Computed values

When germanium diffusing across Si³⁺–O–Si⁴⁺ bridge 28 (∠Si–O–Si = 158°) in model D of the Si(110)/SiO2 interface is calculated with HSE06 (CP2K, on relaxed structures, arrangements: 3), the energy change ΔE of the diffusion jump is -0.180 eV.

We ran DFT-HSE06 on H migration in the +1 charge state along the Si⁰–Si²⁺–O path at the Si(001)/SiO2 interface under +1.0% strain (model A, entry 12, Si–Si distance 2.33 Å, Si–O–Si angle 138°) and found that its energy change ΔE of the diffusion jump is -0.09 eV.